Simulation summary

According to GGA-PBEsol, Ru$_2$AgCu$_3$ in Amm2 has a lattice constant a of 4.429 Å, a lattice constant b of 2.515 Å, a lattice constant c of 14.18 Å, a density of 10.53 g/cm³, a mean distance to the nearest neighbour of 2.515 Å and a shortest distance between two atoms of 2.515 Å.

At the GGA-PBEsol level, gallium incorporated on the zinc sublattice (14-fold site) in HfRh$_4$NiZn$_2$ in P4/mmm (1/8 substitution) shows a lattice constant a of 4.279 Å, a lattice constant c of 6.019 Å, a mean distance from the doped site to its 14 nearest neighbours of 2.817 Å and a change in volume per atom of 0.082 %.

According to GGA-PBEsol, GdSiO in C2/m has a lattice constant a of 6.574 Å, a lattice constant b of 3.798 Å and a lattice constant c of 8.620 Å.

According to r²SCAN, calcium incorporated on the lutetium sublattice in Sr$_2$LuBiO$_6$ in C2/m (1/4 substitution) has a lattice constant a of 10.21 Å, a lattice constant b of 5.901 Å, a lattice constant c of 5.956 Å, a mean distance from the doped site to its 6 nearest neighbours of 2.263 Å and a change in volume per atom of 0.639 %.

At the r²SCAN level, Y$_2$CrAgC in P4/mmm shows a lattice constant a of 5.023 Å and a lattice constant c of 3.888 Å.

According to rVV10, indium incorporated on the mercury sublattice in HgAlSCl in P3m1 (1/9 substitution) has a lattice constant a of 3.621 Å, a lattice constant c of 9.207 Å, a mean distance from the doped site to its 12 nearest neighbours of 3.690 Å and a change in volume per atom of -0.971 %.

According to r2SCAN+D3(BJ), TiSe$_2$ in P6$_3$/mmc has a lattice constant a of 3.509 Å, a lattice constant c of 24.30 Å, a density of 5.277 g/cm³, a mean distance to the nearest neighbour of 2.556 Å and a mean spacing of the layers of 6.074 Å. Measurements on TiSe2 (hexagonal, P-3m1) find a density of 5.26 g/cm³.

According to r²SCAN, Ag$_2$H$_2$F$_5$ in Immm has a lattice constant a of 3.481 Å, a lattice constant b of 4.918 Å, a lattice constant c of 14.00 Å, a density of 4.334 g/cm³, a mean distance to the nearest neighbour of 1.491 Å and a shortest distance between two atoms of 1.011 Å.

According to r²SCAN, lithium incorporated on the molybdenum sublattice in A15 Mo$_3$Al in Pm$\bar{3}$n (1/24 substitution) has a lattice constant a of 4.943 Å, a mean distance from the doped site to its 14 nearest neighbours of 2.876 Å and a change in volume per atom of -0.151 %.

According to r²SCAN, Na substituting for Fe in FeGa3 in P42/mnm (1 in 8) (remark: doubtful) has a lattice constant a of 6.353 Å, a lattice constant c of 6.359 Å, a mean distance from the doped site to its 9 nearest neighbours of 2.654 Å and a change in volume per atom of 3.286 %.

According to r²SCAN, arsenic incorporated on the phosphorus sublattice in SrIn$_2$P$_2$ in R$\bar{3}$m (1/14 substitution) has a lattice constant a of 4.136 Å, a lattice constant c of 26.91 Å, a mean distance from the doped site to its 3 nearest neighbours of 2.703 Å and a change in volume per atom of 0.554 %.

At the r2SCAN+rVV10 level, Zn substituting for Ni in NbNiTe5 in P21/m (1 in 4) shows a lattice constant a of 3.701 Å, a lattice constant b of 15.19 Å, a lattice constant c of 7.000 Å, a mean distance from the doped site to its 6 nearest neighbours of 2.735 Å and a change in volume per atom of 1.946 %.